BaCaZr2O6 (Amm2) by rigid-ion Morse (force field) -> lowest optical phonon at the zone centre (negative if imaginary) -68.02 cm⁻¹
SnSiC2 (P-4m2), lattice fixed to that of TiSiC2 by DFT (PBEsol) -> lowest optical phonon at the zone centre (negative if imaginary) 229.6 cm⁻¹